Simulation summary

CsFeCl4 (space group I41/a) by r²SCAN+rVV10 → formation energy -1.63 eV/atom
tetragonal YRh2Ge2 (space group I4/mmm, tetragonal) by GGA-PBE → magnetic moment 0.00 μB/atom